Simulation summary

At the r2SCAN on r2SCAN+rVV10 geometries level, an O atom (bonded to H and C, and to Ti of the surface; donating an H bond to O) of intact adsorbed acetylacetone (enol) on bare anatase TiO2(101) (coverage 0.86 per nm²) shows a ground-state Bader charge of O of -1.24 e, a Q_Bader of O (final state, incl. core-hole charge) of -0.77 e and a screening electrons gained by the adsorbate with the core hole (Bader count, which overstates charge transfer) of 0.11.
According to DFT-r2SCAN, an O atom (bonded to 2 W at 2.04 to 2.11 Å and 1 Hf at 2.05 Å; 3.6 Å from the defect's centre; 1.6 Å into the monoclinic HfO2(010) from the electrode's outer plane) at H on O's site (1.8 Å into the monoclinic HfO2(010) from the electrode's outer plane) in a stack of monoclinic HfO2(010) between W(110) electrodes with 5.6 more O per nm² (remark: one small model of the interface; includes a wider rearrangement of the stack) has a ground-state Bader charge of O of -1.24 e and a core-hole-induced increase in on-site electron occupation for bands within about 1 eV of EF of -0.03.
At the DFT-r2SCAN level, an yttrium–hydrogen defect pair (Y(La)–Hᵢ) in hexagonal La₂O₃ (#164) (charge -1, atom: O with 1 Y at 2.35 Å and 3 La at 2.35 to 2.39 Å, 2.4 Å from the defect) shows a ground-state Bader charge of O of -1.38 e and a Bader charge difference Δq of O (defective minus pristine crystal) of -0.02 e.
According to DFT-r2SCAN, a beryllium–sulfur defect pair (BeGa–SO) in monoclinic Ga₂O₃ (charge +1, on the Ga site with 4 O at 1.84 to 1.87 Å and the O site with 3 Ga at 1.84 to 1.94 Å, atom: O with 1 S at 1.71 Å and 2 Ga at 1.93 to 2.12 Å, 1.7 Å from the defect) has a ground-state Bader charge of O of -1.17 e and a Bader charge difference Δq of O (defective minus pristine crystal) of 0.13 e.
At the r2SCAN on r2SCAN+rVV10 geometries level, a surface O atom (bonded to Si, and to Si of the adsorbate; 0.7 Å above the adsorbate-free surface's top heavy atom) beside the adsorbed product of the step SiMe3(NMe2) → SiMe3* + NMe2* on clean α-quartz SiO₂(0001), reconstructed with Si–O–Si bridges (coverage 0.70 × 10¹⁴ cm⁻²) (remark: the product may have lower forms) shows a ground-state Bader charge of O of -1.61 e and a Q_Bader of O (final state, incl. core-hole charge) of -0.91 e.
According to DFT-r2SCAN, Pd on Mg's site in MgO (Fm-3m) (charge +2) has an O Bader charge averaged over 6 atoms located 2.0 Å from the center of the defect of -1.37 e and a Mg Bader charge averaged over 9 atoms located 3.0 Å from the center of the defect of 1.67 e.
According to r2SCAN on r2SCAN+rVV10 geometries, a surface O atom (bonded to 2 Hf, and to Si of the adsorbate; 0.1 Å above the adsorbate-free surface's top heavy atom) beside reacted SiH3Cl (split into SiH3 (on O) and Cl (on Hf)) on bare monoclinic HfO2(-111) (coverage 0.76 per nm²) (remark: other products may be lower) has a ground-state Bader charge of O of -1.51 e and a Q_Bader of O (final state, incl. core-hole charge) of -0.89 e.
According to DFT-r2SCAN, an aluminum–nitrogen defect pair (AlY–NO) in bixbyite Y₂O₃ (Y site (6 × O, 2.25–2.33 Å), q = -1) has a Bader charge of one O atom 2.3 Å from the defect center of -1.56 e, a Bader charge of one O atom 2.4 Å from the defect center of -1.56 e, a Bader charge of one O atom 2.6 Å from the defect center of -1.57 e, an O Bader charge averaged over 2 atoms located 2.8 Å from the center of the defect of -1.43 e, a Bader charge of one Y atom 2.8 Å from the defect center of 2.17 e and a Bader charge of one Y atom 2.9 Å from the defect center of 2.16 e.
According to DFT-r2SCAN, a vacancy–hydrogen defect pair (Va(O)–Hᵢ) in hafnon (HfSiO₄) (charge -1, atom: O with 1 Si at 1.62 Å and 2 Hf at 2.24 to 2.32 Å, 4.1 Å from the defect) (remark: the vacancy's electrons may be shared out unevenly) has a ground-state Bader charge of O of -1.49 e and a Bader charge difference Δq of O (defective minus pristine crystal) of -0.01 e.
According to DFT-r2SCAN, cleavage along a (100) plane decorated with O interstitials in Cu (#225) (3.92 O atoms/nm² (1 per 4 primitive in-plane cells), charge-neutral supercell, cleavage plane between atomic layers 1.79 Å apart, O in the crystal prior to cleavage) has an O Bader charge of -1.14 e, a nearest O–Cu separation of 1.926 Å and an out-of-plane expansion at the sheet of 0.36 Å.
According to r2SCAN on r2SCAN+rVV10 geometries, an O atom (bonded to 2 Si of the surface; one of 2 alike) of reacted RuO4 (split into HORu (with H from the slab, on C) and 3 × O (on Si)) on Si(111) surface with each topmost Si atom capped by one CH₃ (coverage 0.87 × 10¹⁴ cm⁻²) (remark: other products may be lower) has a ground-state Bader charge of O of -1.65 e, a Q_Bader of O (final state, incl. core-hole charge) of -0.97 e, a screening electrons gained by the adsorbate with the core hole (Bader count, which overstates charge transfer) of 0.28 and a CLS_max − CLS_min for O 1s over like atoms (initial state) of 0.09 eV.
At the r2SCAN on r2SCAN+rVV10 geometries level, a surface O atom (bonded to Ta, and to Ta of the adsorbate; 2.1 Å below the adsorbate-free surface's top heavy atom) beside the adsorbed product of the step O-H* + O-Ta(NtBu)(NEt2)2* → (O)2Ta(NtBu)(NEt2)* + HNEt2 (earlier: Ta(NtBu)(NEt2)3 binds at O-H and loses NEt2 as HNEt2) on OH-terminated amorphous Ta₂O₅ (4.7 OH nm⁻²) (coverage 0.79 × 10¹⁴ cm⁻²) (remark: one small patch, and a learned potential made the glass; the surface is metastable, as it has a lower form; the product may have lower forms) shows a ground-state Bader charge of O of -1.16 e and a Q_Bader of O (final state, incl. core-hole charge) of -0.72 e.